Simulation summary

* Nb3Ti4 (#139), (101) face, 9.7 Å thick film: DFT (PBEsol) density of electronic states g(E) within roughly 0.2 eV on either side of the Fermi level 1.574 states/eV per atom
* NbNi2Al3 (P4/mmm), (110) surface, 4.0 Å film: r2SCAN meta-GGA density of electronic states g(E) within roughly 0.2 eV on either side of the Fermi level 0.566 states/eV per atom
* Sn2Cu (#62), (001) face, 5.9 Å thick film: HSE06 hybrid DFT density of electronic states g(E) within roughly 0.2 eV on either side of the Fermi level 0.407 states/eV per atom
* hafnium indium carbide (Hf2InC) (#160), (11-20) face, 9.8 Å thick film: DFT (PBEsol) density of electronic states g(E) within roughly 0.2 eV on either side of the Fermi level 0.704 states/eV per atom
* Nb2CSe2 (#166), two-dimensional structure, 2-layer-thick film: HSE06+D3(BJ) density of electronic states g(E) within roughly 0.2 eV on either side of the Fermi level 0.192 states/eV per atom
* Ru5Hf4Y (#123), (101) face, 12.7 Å thick film: r²SCAN+SOC density of electronic states g(E) within roughly 0.2 eV on either side of the Fermi level 0.338 states/eV per atom
* SnWV (#139): r2SCAN meta-GGA density of electronic states g(E) within roughly 0.2 eV on either side of the Fermi level 0.882 states/eV per atom
* Ir4BaGe6 (#121), (001) face, 4.5 Å thick film: r2SCAN meta-GGA density of electronic states g(E) within roughly 0.2 eV on either side of the Fermi level 0.500 states/eV per atom